DFT results

Sr2Ca4TeSe5 [C2]; HSE06 hybrid DFT (remark: doubtful: it includes the strain energy of another functional's geometry); mixing enthalpy with respect to Immm SrCa2Te3 and Immm SrCa2Se3: 13.23 meV atom⁻¹
monoclinic Sr2Ca4Te5Se [C2/m, no. 12]; r2SCAN+D3(BJ) (remark: doubtful: it includes the strain energy of another functional's geometry); mixing enthalpy with respect to Immm SrCa2Te3 and Immm SrCa2Se3: 10.40 meV atom⁻¹